When ZnO (P63mc) is measured, the static permittivity is 9 (300 K, bulk). We ran SOGGA on body-centered tetragonal ZnO (remark: doubtful) and found that its ε(0) is 10.3.
We ran r²SCAN on B$_{5}$N$_{4}$Sb [I-4] and found that its C$_{13}$ is 125.8 GPa, its C$_{33}$ is 497.8 GPa, its C$_{44}$ is 227.9 GPa, its Poisson's ratio (Hill) is 0.170, its Vickers hardness H$_{V}$ from an empirical formula is 28.34 GPa and its longitudinal acoustic velocity (polycrystalline average) is 9.922 km s⁻¹.
When Zr$_{3}$VC$_{4}$ [Cmmm] (on the lattice of Zr3TaC4) is calculated with HSE, the calculated band gap is 0.00 eV.
When AlB3N4 [P-43m] (-1.5% uniaxial strain along [110], other dimensions held) is calculated with GGA-PBEsol, the calculated band gap is 3.31 eV.
We ran r²SCAN on Sr$_{4}$Zn$_{2}$SbAsBi$_{2}$ [Cm] and found that its mean atomic volume is 32.5 Å³/atom.
We ran PET-OMAD-S (machine-learned potential) on Cs2KAlCl6 [Fm-3m] and found that its mean atomic volume is 29.3 Å³/atom.
When Rh5Sn [Cmmm] is calculated with r²SCAN+SOC, the mean atomic volume is 14.6 Å³/atom.
When Rb$_{2}$PbCd$_{2}$S$_{4}$ [C2/m] is calculated with r²SCAN, the calculated band gap is 1.96 eV.